{"compound": "Hf5MoSi4", "space_group": "P4/m", "system": "neutral Hf interstitial, 30-atom cell", "method": "DFT (r2SCAN)", "maximum host-atom displacement Δr_max [Å]": 3.024}
{"compound": "Y6C3Se2", "space_group": "C2/m", "system": "neutral C monovacancy (site 2 of 2), 33-atom supercell, referenced to the pure elements", "method": "DFT-PBEsol", "defect formation energy [eV]": 1.27}